[Stillinger-Weber (force field)] CdZn₄SSe₄ (R3m, #160), uniaxial [0001] strain of -0.75%: average volume per atom = 23.0 A^3/atom